cubic CaS (100)/tetragonal BaTiO₃ (100) interface by r2SCAN+rVV10 with HSE06 band edges → barrier height for holes going from CaS to BaTiO₃ 1.74 eV, barrier height for electrons going from BaTiO₃ to CaS 1.85 eV
rhombohedral RbNdO₂ (10-14)/orthorhombic As₂O₅ (100) interface by r2SCAN+rVV10 with HSE06 band edges (remark: 4f levels left out) → barrier height for holes going from RbNdO₂ to As₂O₅ 1.93 eV, barrier height for electrons going from As₂O₅ to RbNdO₂ 2.93 eV
Si/Ge₀.₉₀₆₂₅Sn₀.₀₉₃₇₅, (001) orientation, at the in-plane lattice constant of Si₀.₅₉Ge₀.₄₁ by HSE06 + SOC → barrier height for electrons going from Si to Ge₀.₉₀₆₂₅Sn₀.₀₉₃₇₅ 0.553 eV, barrier height for holes going from Si to Ge₀.₉₀₆₂₅Sn₀.₀₉₃₇₅ -1.08 eV, calculated E_g(Si) 0.854 eV, calculated E_g(Ge₀.₉₀₆₂₅Sn₀.₀₉₃₇₅) 0.325 eV
hexagonal ZnO (0001)A contacted by WC-type MoP (0001) by r2SCAN+rVV10 with HSE06 band edges (remark: this method failed a lab check: a barrier's change between two metals on one substrate) → Schottky barrier height for electrons -0.0728 eV, Schottky barrier height for holes 2.59 eV